Computed values

[r2SCAN meta-GGA] non-crystalline Hf41Si11N48, without spin, neighbours within 0.45 Å of the summed covalent radii (remark: a learned potential made the glass): N_Si-N (mean number of N around Si) = 1.08, average Si–Si coordination number = 0.83